Simulation summary

r²SCAN-L gives Ti5W (Cmmm) a calculated energy gap of 0.00 eV. HSE12s gives a film, in (010) orientation, of V3W3Cr2 (thickness ≈ 8 Å, indexed as {110} in the underlying tetragonal cell, Nb substituted for the outermost V) a calculated energy gap of 0.00 eV. HSE06 gives lithium indium disulfide(100) (Pna21) (6.9 Å slab) a calculated direct band gap of 2.908 eV. As measured, bulk LiInS2 (Pna21) has a band gap of 3.6 eV. PBEsol predicts that Sc2Cu2Sn (Cmmm) has a density of states within about 0.2 eV of the Fermi energy of 0.766 states/eV per atom. r²SCAN+rVV10+SOC gives the (110) surface of AuCuSi (F-43m) (8.1 Å film) (remark: doubtful) a density of states within about 0.2 eV of the Fermi energy of 0.268 states/eV per atom. r2SCAN predicts that CoTi2S4(001) (C2/m) (10.2 Å slab) has a work function of 5.10 eV. r2SCAN gives the (101) surface of RhCu (I41/amd) (9.9 Å film) a work function of 4.85 eV. LAK predicts that the (001) surface of Pb2CdS3 (Immm) (6.1 Å film) (remark: doubtful: it includes the strain energy of another functional's geometry) has a surface energy per unit area of 0.53 J m⁻². r²SCAN+rVV10 gives chromous bromide(001) (P42/mnm) (7.5 Å slab) a maximum spin magnetic moment on a single atom of 3.919 μ_B. PBEsol gives a cadmium dopant on an aluminum site (CdAl) in LaNiAl (P21/c) (1 out of 8) a substitution energy E_sub of 0.78 eV. PBEsol predicts that Sc2SnN(11-20) (R-3m) (8.2 Å slab) has a density of states within about 0.2 eV of the Fermi energy of 0.564 states/eV per atom. GAM gives BaRhPd2Ga4(11-20) (R-3m) (10.6 Å slab) a density of states within about 0.2 eV of the Fermi energy of 0.635 states/eV per atom.